Q: What does r2SCAN+rVV10//rev-vdW-DF2 give for atomic Cl on CoSi2(111), Si termination, precovered by 9.0 Cl per nm² (simulation cell of 1.12 nm² in the surface plane) (remark: the same calculation in rev-vdW-DF2 missed its lab check on clean surfaces; the surface itself rearranges; the layer rearranges into a higher form than its reference, and a lower one may exist; may include a further rebuilding of the surface)?
A: The E_ads (negative if bound) is -2.15 eV and the ΔE_ads relative to the clean surface (positive = weaker adsorption) is 1.22 eV.

Task: estimate the TASK result for Cu-for-Si substitution near the SiO2/Si(001) interface (at a depth of 3.6 Å in the Si from interface 1) (remark: one site in one model; shallow levels aren't counted).
Answer: q(EF = E_VBM), Si 0.00 e and equilibrium defect charge for the Fermi level at EC of Si -1 e

Q: What does LAK on r2SCAN geometries give for a Zn atom (neighbours O at 2.00, 2.03, 2.07 and 2.19 Å; H at 1.78 Å; nearest metal Ga at 2.87 Å; 1.78 Å from the defect) at an O vacancy holding one H (charge 0; as H on metal; the missing O was bonded to 1 Ga and 2 Zn; nearest metals Zn at 1.6 Å, Zn at 1.8 Å, Ga at 2.2 Å, Zn at 3.3 Å and Ga at 3.3 Å) in a-InGaZnO4 at a low density of 5.53 g/cm³ (remark: a learned potential made the glass; this form is never the stable one in HSE06)?
A: The Ns↑ − Ns↓ in the atom's PAW sphere is 0.009 electrons, the α minus β p-electron population in the atom's PAW sphere is 0.009 electrons and the l = 2 spin population in the atom's PAW augmentation sphere is 0.003 electrons.

Task: estimate the DD-PBE0 on HSE06 geometries result for Zn on Sn's site in rutile SnO2 [P42/mnm] (charge +2, spin 2, about C2v symmetry) (remark: a lower, rearranged state exists).
Answer: net unpaired spin on all oxygen atoms combined 4.05 electrons, net unpaired spin on all tin atoms combined -0.06 electrons and net unpaired spin on all zinc atoms combined 0.01 electrons

Task: estimate the PBEsol at r2SCAN's lattice result for the complex formed by a substitutional silicon impurity at the hafnium site and an oxygen vacancy in Hf1 O4 Zr1 [#7] (polar orthorhombic phase, Hf and Zr in alternate (001) planes, charge -2, at a 3-fold site of O, C1 symmetry, atom: the defect's Si, with 2 O, 1 Zr and 1 Hf as neighbours).
Answer: Einstein frequency along the stiffest axis (all other atoms fixed) 450 1/cm

Task: estimate the HSE06 on r2SCAN geometries result for an O atom (bonded to 4 Zn; 3.72 Å from the defect) at an O vacancy (charge +2; the missing O was bonded to 1 In and 3 Zn; nearest metals Zn at 1.9 Å, Zn at 2.4 Å, Zn at 2.4 Å, In at 2.6 Å and Zn at 3.1 Å) in amorphous In-Ga-Zn-O (In:Ga:Zn = 2:1:2) (remark: such values missed their lab check; a learned potential made the glass).
Answer: oxygen-17 quadrupolar coupling C_Q -1.85 MHz

Task: estimate the r2SCAN ΔSCF on r2SCAN+rVV10 geometries result for a C atom (bonded to H, 2 C and Ru, and to W of the surface) of intact adsorbed Ru(EtCp)2 on clean W(110) (surface coverage 0.88 nm⁻²) (remark: not checked against measurements; partly dissociated, with a bond stretched by over 18%).
Answer: EB(C 1s) + Φ(adsorbate-free surface) − EB(C 1s of C bonded to H, 2 C and Ru in gaseous Ru(EtCp)2, heavy neighbors at 1.43, 1.43 and 2.18 Å) -0.67 eV, initial-state part of the C 1s shift (relative to C bonded to H, 2 C and Ru in gaseous Ru(EtCp)2, 1.43, 1.43 and 2.18 Å from its heavy neighbours, after adding the adsorbate-free surface's work function) 1.75 eV and final-state (screening) part of the C 1s shift (relative to C bonded to H, 2 C and Ru in gaseous Ru(EtCp)2, 1.43, 1.43 and 2.18 Å from its heavy neighbours, after adding the adsorbate-free surface's work function) -2.42 eV

Q: What does ωB97M-V/C-PCM//B3LYP-D4 give for the aqueous oxidation of the Si-H bond of SiH2(NH2)-H (a cluster model of hydrogen-rich nitride or polysilazane) by peracetic acid (1 M etchant, +3 explicit H2O, multi-step oxidation) (remark: this method missed its lab check; probably overstates the barrier, as another protonated group would leave first)?
A: The activation free energy at 25 °C (largest rise from the reactants or any earlier minimum) is 70.9 kJ/mol and the log10 of the pseudo-first-order Eyring rate constant per bond in s⁻¹ at 25 °C and 1 mol/L etchant is 0.4.

Q: What does DFT-r2SCAN give for a substitutional tin impurity at the boron site in hexagonal B2 Ta1 [#191] (remark: not checked against measurements; the ideal crystal is unstable in this method)?
A: The solution energy of Sn relative to bulk Sn and bulk B is 9.30 eV.

Task: estimate the DD-PBE0 on HSE06 geometries result for a sulfur-vacancy complex in diamond-cubic Ge [#227] (at the measured lattice, charge -1, spin 1/2, about Cs symmetry, nucleus: Ge with 4 Ge at 2.45 to 2.51 Å, 4.44 Å from the atom with the most spin, mean of 2 alike) (remark: probably depends on the cell's size; sensitive to the k-mesh; the isotropic part lacks core polarization).
Answer: ⁷³Ge Fermi contact hyperfine interaction -6.71 MHz and anisotropic ⁷³Ge hyperfine coupling constant b (A∥ = a + 2b) -0.84 MHz

Q: What does LAK on r2SCAN geometries give for an In atom (bonded to 5 O; to 6 O without the defect; 2.34 Å from the defect) at an O vacancy (charge +2; the missing O was bonded to 4 In; nearest metals In at 2.0 Å, In at 2.3 Å, In at 2.3 Å, In at 2.4 Å and Ga at 3.8 Å) in amorphous In-Ga-Zn-O (In:Ga:Zn = 2:3:1) (remark: such values missed their lab check, which had only other elements; a learned potential made the glass; includes a lasting rearrangement of the glass)?
A: The ¹¹⁵In quadrupole coupling C_Q (eQV_zz/h) is -96 MHz.

Task: estimate the r2SCAN+rVV10 result for the band of the O-H stretch of hydrogen-bonded OH bonded to Si (one mode per cell) at the reacting site before the step Zr-O-H* + Hf(NMe2)4 → Zr-O-Hf(NMe2)3* + HNMe2 (earlier: ZrCl4 binds at O-H and loses Cl as HCl, then H2O replaces the grafted group's Cl with OH, releasing HCl (three times)) on α-cristobalite SiO2(101) with a single-silanol density of 4.9 nm⁻² (lateral cell size 1.6 nm²) (remark: such values missed their lab check in r2SCAN+rVV10).
Answer: harmonic vibrational wavenumber ν̃ 3368 1/cm and harmonic frequency with H replaced by D 2461 1/cm

Task: estimate the DFT-PBEsol result for Nb randomly substituted for Ta in cubic Ta [#229] (6.0 for every 100 atomic sites of the perfect crystal).
Answer: g(EF), electronic density of states per atom at the Fermi level 1.2 states/(eV atom)

Task: estimate the HSE06-D3(BJ)//r2SCAN+rVV10 result for the reaction Hf(HCOO)2* + F* + HCOOH(g) → Hf(HCOO)3* + HF(g) at the added Hf atom (originally bonded to 6 F) on HfF4(100) with one added HfF4 unit (lateral cell area of 1.52 nm²) (remark: not checked against measurements).
Answer: reaction energy ΔE for taking up the ligand -0.25 eV

Task: estimate the DFT-r2SCAN result for Ni on Hf's site in monoclinic HfO2 [P21/c] (charge -2, 2 unpaired electrons).
Answer: separation between nickel and its 7th closest neighboring oxygen atom 2.69 angstrom and bond-stretching force constant k between Ni and its 7th closest O atom -0.7 eV/Å²

Q: What does DFT-HSE06 give for interstitial O in a non-crystalline In-Ga-Zn mixed oxide (In:Ga:Zn = 3:2:1 by moles of metal) (remark: a learned potential made the glass; not checked against measurements; it may sooner change its charge at some sites; a lower hop is often missed)?
A: The standard deviation over sites of the lowest single-hop barrier (charge -2, the spare oxide ion moves on) is 0.22 eV.

Q: What does ωB97M-V/C-PCM//B3LYP-D4 give for Al–N bond scission in Al(NH2)2(NH3)-NHAl(NH2)2(NH3), a molecular model of AlN, via acidic hydrolysis with H3O⁺ in water (3 extra explicit H2O, [etchant] = 1 M, hydrolysis pathway) (remark: this method missed its lab check; the change with temperature is unreliable; the metal has fewer neighbors than in many solids, so may react far more easily than its film; the metal may hold too few waters; ωB97M-V's barriers on metals are below measured ones; forms with a further bridge, which can be much lower, were left out)?
A: The log10 of the pseudo-first-order Eyring rate constant per bond in s⁻¹ at 80 °C and 1 mol/L etchant is 5.4 and the log10 of the pseudo-first-order Eyring rate constant per bond in s⁻¹ at 160 °C and 1 mol/L etchant is 6.9.

Task: estimate the r2SCAN-D4/SMD//B3LYP-D4 result for the aqueous cleavage of the Zn-O bond of Zn(OH)(H2O)2-OSn(OH)3 (a cluster model of an oxide of In, Ga, Zn or Sn, such as IGZO or ITO) by HF with H3O⁺ (via initial addition of the incoming ligand to the metal, 1 M etchant as a preformed complex, 3 added explicit waters) (remark: this method missed its lab check; the metal has fewer neighbors than in many solids, so may react far more easily than its film; the metal may hold too few waters; ωB97M-V's barriers on metals are below measured ones; forms with a further bridge, which can be much lower, were left out).
Answer: activation free energy at 25 °C (largest rise from the reactants or any earlier minimum) 38.2 kJ/mol and log10(k_Eyring/s⁻¹) per bond at 25 °C with 1 mol/L pre-associated etchant 6.1

Task: estimate the ωB97M(2) with measured sublimation enthalpies and rev-vdW-DF2's formation energy of the solid result for the reaction Al(CH3CH(CH2)CH3)3(g) + Ru(chd)(CO)3(g) → RuAl(s) + chd(g) + 3 CH3C(CH2)CH3(g) + 3 CO(g) + 3/2 H2(g) (chd: 1,3-cyclohexadiene) (remark: the same calculation in ωB97M-V missed its lab check).
Answer: 298 K reaction enthalpy 3.06 eV

Task: estimate the B2GP-PLYP-D3(BJ)//ωB97X-D3(BJ) result for the gas-phase ion-pair process e⁻ + V(NCO)4 → V(NCO)3⁺ + NCO⁻ + e⁻ (remark: not checked against measurements).
Answer: thermochemical reaction threshold ΔE(0 K) 8.17 eV

Q: What does harmonic transition-state theory on r2SCAN+rVV10//rev-vdW-DF2 give for the elementary reaction TaNI4* + H* → TaNI3* + HI* on ε-TaN(10-11) with N termination (remark: the same calculation in rev-vdW-DF2 missed its lab check on barriers; the path's real top is probably higher; only an estimate, as no saddle converged)?
A: The log10 of the reverse rate constant in s⁻¹ at 300 °C, per site at unit coverages is 0.4.

Q: What does DFT-r2SCAN give for interstitial helium (He_i) diffusion in tetragonal Al1 N2 Ti1 [#141] (highest TS for 3D diffusion, He coordination: 1 Al + 1 N, off-lattice host Al)?
A: The d_min(He-Al) is 1.41 angstrom, the d_min(He-N) is 1.65 angstrom, the d(He–V_Al) with the vacancy at the nearest ideal Al site is 0.87 angstrom and the jump length of He is 1.35 angstrom.

Task: estimate the RPBE//rev-vdW-DF2 result for the reaction Al(CH3CH(CH2)CH3)2* + Ni(tmeda)Cl2* → Al(CH3CH(CH2)CH3)2Cl* + Ni(tmeda)Cl* on Al-terminated NiAl(100) (tmeda: tetramethylethylenediamine) (remark: the saddle has no imaginary mode on a rigid slab; the barrier may be far too high, as the path may not begin at the reactant's lowest pose).
Answer: activation barrier with respect to the separately adsorbed reactants 0.71 eV

Task: estimate the PBEsol on rescaled r2SCAN geometries result for a freestanding 0.76-nm-diameter nanowire oriented along the [001] direction of orthorhombic Ni2 Si1 [#62] (30-atom Ni20Si10 repeat unit).
Answer: g(EF), electronic density of states per atom at the Fermi level 0.802 states/(eV atom)